First-principles data

HSE06 hybrid DFT run on alpha-molybdenum ditelluride, Ni_i defect finished: shortest Ni–Te bond length, q = +1 = 2.47 Å, shortest Ni–Mo bond length, q = -1 = 2.38 Å